GaN(10-10), with one F on each top Ga and one H on each top N, band of the antisymmetric Ga-N stretch of NH bonded to three Ga (mixed with the skeletal bend at NH bonded to three Ga; skeletal bend at Ga bonded to F and three N; 11 modes per cell), 1.0 nm² supercell by GGA-PBEsol (remark: less sure, as it couples to atoms that were held) => intensity-weighted ⟨ν̃_harm⟩ 575 1/cm
Cu(110) slab, initially bare, with H surface coverage of 8.4 atoms per square nanometre, surface unit cell of 0.72 nm² by r2SCAN+rVV10 => mean Bader charge per added hydrogen atom bonded to 3 Cu -0.30 e, average H–Cu bond length of added H bonded to 3 Cu 1.728 Å
gas-phase dissociative ionization e⁻ + Si(CH2tBu)F3 → SiF3 + CH2tBu⁺ (rearranged) + 2 e⁻ by B2GP-PLYP-D3(BJ)//ωB97X-D3(BJ) (remark: not checked against measurements) => minimum energy thermochemically required for the reaction at 0 K 10.61 eV
cleavage of the Ge–H bond in the Ge(SiH3)F2–H cluster model of SiGe by HF2⁻ in aqueous solution, 3 additional explicit water molecules, 1 M etchant, associative mechanism by ωB97M-V/C-PCM//B3LYP-D4 (remark: this method missed its lab check; ωB97M-V's barriers for Ge and SiGe are far above those from measured etch rates) => largest free energy barrier at 25 °C measured from the reactants or any preceding minimum 102.5 kJ mol⁻¹, common logarithm of the transition-state theory (TST) rate per bond per second in 1 molar etchant at 25 °C -5.2
ZnPd5P (P4/mmm), (101) surface orientation, in-plane transport direction orthogonal to [010], no grain boundaries, purely diffuse surface scattering by r2SCAN + a Boltzmann size-effect model (remark: not checked against measurements; its bulk resistivity comes from a calculation that missed its lab check) => line resistivity at 295 K (5 nm CD, aspect ratio 1) 36.3 uOhm cm, line resistivity at 295 K (10 nm CD, aspect ratio 1) 23.8 uOhm cm, line resistivity at 295 K (20 nm CD, aspect ratio 1) 17.3 uOhm cm
HfZrO4 (HZO) (P-1), Si atom occupying an O lattice site (SiO), ordered alloy, Wyckoff 2i, site environment 1 Hf + 2 Zr + 1 O, d_avg = 2.20 Å, all Δμ = 0 vs. the pure elements by HSE06 hybrid DFT (remark: an unsure finite-size correction; not checked against measurements) => defect formation energy of the +6 charge state for EF at the valence band edge -10.76 eV
Ge–Si oxidation reaction between HO2⁻ and the Ge(SiH3)(OH)2–SiH3 molecular cluster model of SiGe in aqueous solution, 3 additional explicit water molecules, 1 M etchant, stepwise oxidation by ωB97M-V/SMD//B3LYP-D4 (remark: this method missed its lab check; no saddle was found, so a constrained structure stands in for it) => electronic energy of the first transition state (Ge-O bond formation) relative to the separated reactants -40.1 kJ mol⁻¹
amorphous oxide with a metal composition of In:Ga:Zn = 5:1:6, metal with a share of the trapped electrons at an O vacancy holding one H (charge -1; with two electrons trapped on metals) by LAK on r2SCAN geometries (remark: such values missed their lab check, which had only other elements; a learned potential made the glass; most sites may ionize in a larger cell; some sites aren't minima in HSE06; some sites include a lasting rearrangement of the glass; most sites are probably less stable than at charge +1) => average magnitude of C_Q = e²qQ/h for ¹¹⁵In over 14 sites where the species is In 256 MHz, min. absolute ¹¹⁵In QCC (C_Q, 14 In sites) 96 MHz, max abs(C_Q) for ¹¹⁵In over 14 sites where that atom is In 382 MHz, 1σ scatter of absolute ¹¹⁵In C_Q values over 14 sites occupied by In 85 MHz, ¹¹⁵In NMR quadrupolar coupling magnitude abs(C_Q), averaged over the 4 sites with 3 In–O bonds each 311 MHz, size of the quadrupole coupling C_Q of ¹¹⁵In (mean over the 4 sites where it's bonded to 3 O and 1 H) 305 MHz
A15 PtNb3 (Pm-3n), cell and coordinates from the r²SCAN meta-GGA by HSE06 hybrid DFT (remark: the lattice has imaginary phonons at 295 K in one or more functionals) => vF (Fermi-surface average) 2.99 ×10⁵ m/s
bare wurtzite ZnO(10-10), reaction ZnCl2* + N2H4(g) → ZnCl2(N2H4)* at a top Zn atom (originally bonded to 3 O), 1.34 nm² cell by HSE06-D3(BJ)//r2SCAN+rVV10 (remark: not checked against measurements; a state may be metastable) => energy change on ligand uptake -1.78 eV
Ge(100)-(2×1) with OH-Ge-Ge-H dimers, all oriented the same way along the row, reaction O-H* + AlCl3 → O-AlCl2* + HCl (first ligand exchange), surface cell area 1.28 nm² by ωB97M-V//r2SCAN+rVV10 with a CCSD(T) cluster correction (remark: r2SCAN+rVV10 missed its lab check on barriers) => Ea (relative to the adsorbed state) 0.99 eV, relative energy of the transition state (zero = separated reactants) -1.36 eV, barrier for the back reaction out of an intermediate 0.19 eV, effective energy barrier including the desorption step (largest climb from any state to any later state) 1.03 eV
bixbyite indium oxide, Ar hopping between interstitial positions, path: the lowest for long-range travel, charge 0 by GGA-PBEsol (remark: not checked against measurements) => Em 2.45 eV, migration volume (positive if pressure raises the barrier) 1.4 Å³, biaxial strain sensitivity of the activation energy for migration, (001) plane, tension positive, signed minimum over orientations -115 meV/%, biaxial strain sensitivity of the activation energy for migration, (001) plane, tension positive, signed maximum over orientations 76 meV/%, minimum strain derivative of the migration barrier over orientations, uniaxial stress along [110] (tensile strain positive) -66 meV/%, maximum strain derivative of the migration barrier over orientations, uniaxial stress along [110] (tensile strain positive) 105 meV/%
Al3Ti (I4/mmm), Ti on Al's site, site of multiplicity 4 and symmetry -4m2, D022 structure by r2SCAN + dilute-defect thermodynamics (remark: not checked against measurements; uses lower magnetic states in which it wasn't relaxed) => effective defect formation energy E_f,eff from the local Arrhenius slope of concentration at 300 °C, stoichiometric compound 1.85 eV, E_f^eff (300 °C, 0.2 at.% excess Al) 3.18 eV, E_f^eff (300 °C, 0.2 at.% excess Ti) 0.50 eV
freestanding HfO2 membrane with (111) faces and 5 cation layers, derived from the polar oIII polymorph (Pca2_1), polar along c, added OH⁻/H⁺ ion pairs at 1 per 45 Å² cell, anion on the positive face and cation on the negative by PBEsol on r2SCAN+rVV10 geometries (remark: not checked against measurements) => γ_surf (mean of both faces, relative to the crystal and free H2O at 0 K) 1.00 J/m2, E_form from bulk monoclinic P21/c and free molecular H2O at 0 K 340.1 meV per cation, ΔE_bulk of the parent phase relative to the m-phase (P21/c) 60.0 meV per cation, reaction energy relative to the bare film per pair of charges added to the surfaces, with uptake of H2O (negative if favorable) -2.371 eV
gaseous GeMe3(SiMe3), name: trimethyl(trimethylsilyl)germane by binary-encounter-Bethe (BEB) theory on Hartree-Fock orbitals with an ωB97M-V threshold (remark: not checked against measurements) => electron-impact TICS at 10 eV 0.341 Å², electron-impact TICS at 12 eV 1.10 Å², electron-impact TICS at 15 eV 3.13 Å², electron-impact TICS at 20 eV 9.04 Å², electron-impact TICS at 30 eV 17.2 Å², electron-impact TICS at 50 eV 23.4 Å²
AuLa (Pnma), structure optimized with r2SCAN, axes chosen so that a > c > b by LAK + Boltzmann transport with a constant relaxation time (remark: the same calculation in r2SCAN missed its lab check on Hall coefficients for a constant mean free path; a component's sign depends on the scattering that is assumed) => ordinary Hall coefficient R0 at 295 K in a weak field parallel to a (negative for electron-like carriers) 5.05 ×10⁻¹⁰ m³/C, low-field ordinary Hall constant at 295 K for a field applied along the b direction (positive if hole-like) -1.81 ×10⁻¹⁰ m³/C, normal Hall coefficient at 295 K in a weak magnetic field parallel to c (negative for n-type conduction) -8.04 ×10⁻¹⁰ m³/C, ordinary ⟨RH⟩ (295 K, B → 0, orientation average) -1.60 ×10⁻¹⁰ m³/C
gas-phase reaction [InCl3]2 → 2 InCl3 by ωB97M-V//PBE0-D3(BJ) => 298 K dissociation enthalpy 124.3 kJ mol⁻¹, ΔG_rxn at 298 K and 1 bar 74 kJ mol⁻¹, ΔG_rxn at 500 K and 1 bar 38 kJ mol⁻¹, ΔG_rxn at 700 K and 1 bar 1 kJ mol⁻¹
amorphous Ga2O3 (a-Ga2O3), O atom (bonded to 3 Ga at 1.82 to 1.99 Å), quenched structure 2, no defects by HSE06 on r2SCAN geometries (remark: such values missed their lab check; a learned potential made the glass) => ¹⁷O quadrupole coupling constant (C_Q) 5.29 MHz
α-cristobalite SiO2 (101) with silanol number αOH = 4.9 nm⁻² (single silanols), surface O atom (bonded to Si, and to Hf of the adsorbate; 0.1 Å above the adsorbate-free surface's top heavy atom) beside the adsorbed product of the step O-Hf(MeCp)2(OMe)* + H2O + H2O → O-Hf(MeCp)2(OH)* + MeOH + H2O (earlier: Hf(MeCp)2Me(OMe) binds at O-H and loses Me as CH4), areal coverage of 0.61 per square nanometer by r2SCAN on r2SCAN+rVV10 geometries (remark: the product may have lower forms) => Bader atomic charge q(O) in the electronic ground state -1.46 e, QTAIM charge of O in the presence of the core hole, including the hole's charge -0.84 e
H interstitial in amorphous Ga-Zn-O (Ga:Zn = 1:2) by HISS (remark: a learned potential made the glass; not checked against measurements; some of its traps are shallow in r2SCAN, and may ionise in a larger cell) => standard deviation among sites of the thermodynamic charge transition level (+1/-1) 0.16 eV, standard deviation of the (+1/-1) charge transition level over sites, after any downhill hop in each charge state 0.18 eV
Si4O5N2-covered Si(001), N atom (bonded to 4 Si at 1.79 to 2.02 Å; 5.9 Å from the defect's centre; 1.7 Å into the amorphous Si4O5N2 from the interface) at a Si vacancy (charge 0; 1.8 Å into the Si from the interface) in a stack by PBEsol ΔSCF on HSE06 geometries (remark: atoms' shifts narrowly missed their lab check; one small model of the interface; atoms move off their sites; not converged with the cell's size) => N 1s core-electron binding energy shift (ΔCEBE), zeroed at the interior average of the amorphous Si4O5N2 film without the defect 0.71 eV, initial-state N 1s CLS vs. the mean line of the defect-free a-Si4O5N2 interior 1.50 eV
interstitial H near the interfaces of SiO2 on 4H-SiC(0001) and (000-1), 1.6 Å into the amorphous SiO2 from interface 1, the Si face, (0001), of 4H-SiC against SiO2, bonded to 1 O at charge +1, bonded to 1 Si at charge -1 by r2SCAN meta-GGA (remark: one site in one model; a metastable level in HSE06; the H stays a proton, with its electrons on the stack's own atoms; its depth differs with its charge; the same calculation in HSE06 missed its lab check) => position of the 0/-1 charge transition level relative to the valence-band maximum of 4H-SiC 1.29 eV
osmium–lead neutral-atom pair in isolation, b = 0 trajectory on the lowest electronic state found, as a function of relative translational energy by scalar-relativistic ωB97M-V (remark: not checked against measurements; lacks spin-orbit coupling, which matters here) => closest-approach distance at 1 eV 2.050 Å, closest-approach distance at 3 eV 1.968 Å, closest-approach distance at 10 eV 1.803 Å, closest-approach distance at 30 eV 1.580 Å, closest-approach distance at 100 eV 1.297 Å
amorphous oxide with a metal composition of In:Ga:Zn = 1:1:2, O atom (of a hydroxyl; neighbours Zn at 2.03 Å (which has 4 O), Zn at 2.07 Å (4 O), In at 2.27 Å (6 O); H at 0.988 Å; 0.99 Å from the defect) at interstitial H (charge +1; as a hydroxyl; nearest metals Zn at 2.2 Å, Zn at 2.5 Å, Zn at 2.5 Å, In at 2.7 Å and Zn at 3.1 Å) by r2SCAN meta-GGA (remark: such values missed their lab check; a learned potential made the glass) => ¹⁷O quadrupole coupling constant (C_Q) -4.93 MHz, quadrupolar asymmetry 0.24
aluminum–silicon neutral-atom pair in isolation, for the lowest-energy unrestricted determinant found by scalar-relativistic r2SCAN => Nα − Nβ at R = 0.5 Å 1, Nα − Nβ at R = 0.6 Å 1, Nα − Nβ at R = 0.7 Å 1, Nα − Nβ at R = 0.8 Å 1, Nα − Nβ at R = 0.9 Å 1, Nα − Nβ at R = 1 Å 1
holmium-doped Hf0.5Zr0.5O2 in the polar Pca2_1 phase, Ho on 6.25% of cation sites with compensating V_O on 1.56% of O sites, no applied stress, one SQS realization with cell contents Hf15Zr15Ho2O63 by GGA-PBEsol (remark: not checked against measurements) => BH 208 GPa, GH 99 GPa
Si (Fd-3m) with Al on 1.56% of the Si sites (7.7×10²⁰ cm⁻³), periodic array of neutral dopants, at the undoped r2SCAN lattice, no spin-orbit coupling by LAK on r2SCAN geometries (remark: not checked against measurements) => Fermi level depth below the valence band maximum (undoped host, rigid-band approximation, same hole concentration) 0.254 eV, Fermi-level DOS of the undoped crystal in the rigid-band approximation (RBA) at the same hole density p 4.8e+21 per eV per cm³
the aqueous equilibrium [Pb(OH)(H2O)4]⁺ ⇌ [Pb(OH)2(H2O)2] + H2O + H⁺ by ωB97M-V/C-PCM//B3LYP-D4 with no outer waters and a literature proton hydration energy (remark: the same calculation in ωB97M-V/SMD missed its lab check) => −log₁₀ Ka (T = 25 °C) 6.9
MoO2I2_ads + BH2_ads → MoO2I_ads + BH2I_ads over Mo(110) by harmonic transition-state theory on optB88-vdW//rev-vdW-DF2 (remark: the same calculation in rev-vdW-DF2 missed its lab check on barriers; no saddle, and the path may rise further; a reactant or product has no intact minimum) => log10 of the forward rate constant in s⁻¹ at 200 °C, per site at unit coverages -3.3, log10 of the forward rate constant in s⁻¹ at 300 °C, per site at unit coverages -0.6, log10 of the forward rate constant in s⁻¹ at 400 °C, per site at unit coverages 1.3
a-HfO2 on a-InGa3Zn2O8, In atom (bonded to 6 O at 2.03 to 2.48 Å; 3.9 Å from the defect's centre; 3.6 Å into the amorphous InGa3Zn2O8 from the interface) at C on O's site with added H (charge +3; 0.7 Å into the amorphous InGa3Zn2O8 from the interface) in a stack by HSE06 ΔSCF (remark: atoms' shifts narrowly missed their lab check; one small model of the interface; includes a wider rearrangement of the stack; atoms move off their sites; a lower structure may be missing) => EB(In 3d, with defect) − EB(In 3d, same atom without defect) 0.60 eV
bare Si(100), with buckled dimers (p(2×2)), C atom (bonded to 3 H and C; one of 2 alike) of intact adsorbed AlMe2(OiPr), coverage 0.85 per nm² by PBEsol ΔSCF on r2SCAN+rVV10 geometries (remark: not checked against measurements; at best metastable, as a reacted form is lower) => C 1s binding energy shift relative to C bonded to 3 H and C in gas-phase AlMe2(OiPr) -0.62 eV
amorphous oxide with a metal composition of In:Ga:Zn = 2:2:1, O atom (bonded to 1 In, 1 Ga and 1 Zn; 2.01 Å from the defect) at interstitial H (charge -1; as a hydroxyl; nearest metals Ga at 2.3 Å, Ga at 2.8 Å, In at 2.9 Å, Zn at 2.9 Å and In at 3.3 Å) by r2SCAN meta-GGA (remark: such values missed their lab check; a learned potential made the glass; metals trap two of the electrons, and in HSE06 such forms are almost never as stable as charge +1; includes a lasting rearrangement of the glass; the sign means little, as η is near 1) => ¹⁷O quadrupole coupling constant (C_Q) 4.07 MHz, quadrupolar asymmetry 0.92